DFT results

## trigonal Sr7Al13 (P-3m1, #164)
r²SCAN results
Sr-4d N(E_F) per eV per Sr atom: 0.45
Al-3p N(E_F) per eV per Al atom: 0.32